Calculated properties

Crystal	Space group	Theory	Remark	Result	experimental value
PbCdSe2	Pnma, No. 62	r2SCAN+rVV10	-	density 6.85 g/cm³; cohesive energy 3.10 eV/atom	-
CaPt(CN)2	Imma, No. 74	GGA-PBE	-	formation energy -0.38 eV/atom	-
TlReOCl5	Cc	a study of an altermagnet's splitting in HSE06 (with r2SCAN+rVV10's k-mesh correction)	from a coarse k-mesh	mean altermagnetic splitting in HSE06 0.048 eV	-
Cu(AsF6)F	Imma, No. 74	r2SCAN+rVV10	-	largest atomic moment 0.75 μB; magnetisation 0.00 T; lead of parallel spins over the best other order -27 meV per magnetic atom	-
cubic zirconium(IV) oxide	-	r2SCAN+rVV10	-	formation energy -3.76 eV/atom	ZrO2 (baddeleyite, P21/c): formation enthalpy = -258.2 kcal/mol
ZrWFe	Cmcm	GGA-PBE	-	net magnetic moment 0.00 μB/atom	-
RbMnWBr6	P-6m2, No. 187	r2SCAN+U+rVV10	-	largest atomic moment 4.50 μB; magnetisation 0.00 T; lead of parallel spins over the best other order -83 meV per magnetic atom	-
LiSrNbO4	I-4, No. 82	HSE	-	volume 14.7 Å³/atom	-